clean (010)-oriented NiSi surface (Pnma convention, b shorter than a and c), surface Ni atom (bonded to 4 Si, and to Zr of the adsorbate; 0.1 Å below the adsorbate-free surface's top heavy atom) beside intact adsorbed Zr(NEtMe)4, adsorbed at an areal density of 0.44/nm²; RPBE ΔSCF on r²SCAN+rVV10 geometries (remark: its lab check passed, but had no case like this; the thin slab distorts; the surface is metastable, as it has a lower form; partly dissociated, with a bond stretched by over 18%; its calibration, in a metal, may not carry over); E_B(Ni 2p3/2) (E_F = 0, calibrated to one experimental line) 853.06 eV